an adlayer of dmpd on Ru(10-11) (1.59 nm² cell, dmpd: 2,4-dimethylpentadienyl) was studied in optB88-vdW//rev-vdW-DF2 (remark: not checked against measurements; a forced packing, past saturation), where its integral formation energy per adsorbate at 3.2 nm⁻², CH₄(g)/H₂(g) references equals 5.23 eV and its integral formation energy per adsorbate at 3.8 nm⁻², CH₄(g)/H₂(g) references equals 5.89 eV.